Crystal, Symmetry, System, Functional, Result
Sn2GeSiO8, Cmmm, -3% uniaxial strain along [010], PBEsol, maximum distance from Si to its first-shell neighbors 1.838 angstrom; average Poisson strain 0.300 %
FeB-type TiSi, Pnma, +3% uniaxial strain along [100], PBEsol, maximum distance from Si to its first-shell neighbors 2.783 angstrom; average Poisson strain -0.789 %
LaPtInSi2, Pmm2, +2% uniaxial strain along [100], PBE, maximum distance from Si to its first-shell neighbors 2.711 angstrom; average Poisson strain -0.727 %
ordered Ge0.75Si1.25C, Pm, -0.8% biaxial strain in the (100) plane, r2SCAN, maximum distance from Si to its first-shell neighbors 2.473 angstrom; strain perpendicular to the (100) plane 0.657 %
ordered NiGe0.5Si0.5, Pmm2, +2.4% uniaxial strain along [100], PBE, maximum distance from Si to its first-shell neighbors 2.780 angstrom; average Poisson strain -1.088 %
orthorhombic tridymite (SiO2), C2221, -, PBEsol, maximum distance from Si to its first-shell neighbors 1.620 angstrom
CeYCo4Si4, C2/m, -1% biaxial strain in the (001) plane, LDA, maximum distance from Si to its first-shell neighbors 2.461 angstrom; strain perpendicular to the (001) plane 0.779 %
PtNi5Ge2Si4, Pm, +3% biaxial strain in the (010) plane, PBEsol, maximum distance from Si to its first-shell neighbors 2.791 angstrom; strain perpendicular to the (010) plane -4.572 %
ordered PtGe0.5Si0.5, Pmc21, -0.75% uniaxial strain along [010], LDA, maximum distance from Si to its first-shell neighbors 2.946 angstrom; average Poisson strain 0.258 %
CaFeSi2O6, C2/c, -2.25% uniaxial strain along [001], r2SCAN, maximum distance from Si to its first-shell neighbors 1.678 angstrom; average Poisson strain 0.697 %
Sn3GeSi2N8, Pm, +0.8% biaxial strain in the (010) plane, PBE, maximum distance from Si to its first-shell neighbors 1.844 angstrom; strain perpendicular to the (010) plane -0.355 %
ordered Ge0.9375Si0.0625, Pm, -4.5% uniaxial strain along [010], PBEsol, maximum distance from Si to its first-shell neighbors 2.424 angstrom; average Poisson strain 0.994 %
Ge5Si, Imm2, -, r2SCAN, maximum distance from Si to its first-shell neighbors 2.414 angstrom
ordered Ge0.5Si0.5O2, Cmmm, +1% uniaxial strain along [010], PBEsol, maximum distance from Si to its first-shell neighbors 1.804 angstrom; average Poisson strain -0.083 %
ordered Sn0.5Si0.5O2, P2, +3% uniaxial strain along [100], PBEsol, maximum distance from Si to its first-shell neighbors 1.651 angstrom; average Poisson strain -1.175 %
ordered Ge0.4Si0.6, Cm, at 3 GPa, PBE, maximum distance from Si to its first-shell neighbors 2.411 angstrom; relative volume change -3.504 %
orthorhombic SiSe2, -, +0.5% biaxial strain in the (100) plane, r²SCAN+D3(BJ), maximum distance from Si to its first-shell neighbors 2.282 angstrom; strain perpendicular to the (100) plane -0.338 %
Zr2TiMoSi8, P2, +1% uniaxial strain along [100], PBE, maximum distance from Si to its first-shell neighbors 2.961 angstrom; average Poisson strain -0.249 %
PtNiSi2, Pmn21, -, PBEsol, maximum distance from Si to its first-shell neighbors 2.735 angstrom
TiNbSi4, Amm2, -1.5% biaxial strain in the (001) plane, PBE, maximum distance from Si to its first-shell neighbors 2.815 angstrom; strain perpendicular to the (001) plane 1.181 %
Sn4Si4C5Ge3, Pm, -2.25% biaxial strain in the (100) plane, r2SCAN, maximum distance from Si to its first-shell neighbors 2.008 angstrom; strain perpendicular to the (100) plane 1.346 %
CoNi3Si4, Pm, at 12 GPa, PBE, maximum distance from Si to its first-shell neighbors 2.603 angstrom; relative volume change -5.975 %
GeSi2O6, C222, -1% uniaxial strain along [100], r2SCAN, maximum distance from Si to its first-shell neighbors 1.611 angstrom; average Poisson strain 0.351 %
ordered TiSi0.5Ge0.5, Pmmm, -2.4% biaxial strain in the (100) plane, PBE, maximum distance from Si to its first-shell neighbors 2.868 angstrom; strain perpendicular to the (100) plane 2.319 %
ordered Si0.5Ge0.5, P21/m, -2.4% biaxial strain in the (001) plane, PBE, maximum distance from Si to its first-shell neighbors 2.422 angstrom; strain perpendicular to the (001) plane 1.234 %
SnSi5Ge6, Pm, +1.6% uniaxial strain along [100], r2SCAN, maximum distance from Si to its first-shell neighbors 2.475 angstrom; average Poisson strain -0.294 %
ordered Zr0.5Ti0.5Si2, F222, +2.4% biaxial strain in the (001) plane, PBE, maximum distance from Si to its first-shell neighbors 3.360 angstrom; strain perpendicular to the (001) plane -0.850 %
HfNbTi2Si4, Pmmm, at 7.5 GPa, r2SCAN, maximum distance from Si to its first-shell neighbors 2.938 angstrom; relative volume change -5.111 %
GeSi4, C2/m, +3% uniaxial strain along [010], PBE, maximum distance from Si to its first-shell neighbors 2.437 angstrom; average Poisson strain -0.597 %
ordered Sn0.125Si0.875, Pm, -0.5% biaxial strain in the (001) plane, PBEsol, maximum distance from Si to its first-shell neighbors 2.560 angstrom; strain perpendicular to the (001) plane 0.286 %
HfZrSi3, Cc, -2.4% biaxial strain in the (001) plane, r2SCAN, maximum distance from Si to its first-shell neighbors 3.240 angstrom; strain perpendicular to the (001) plane 3.404 %
ordered Ge0.25Si0.75O2, Cmmm, +0.8% biaxial strain in the (001) plane, PBEsol, maximum distance from Si to its first-shell neighbors 1.867 angstrom; strain perpendicular to the (001) plane -0.420 %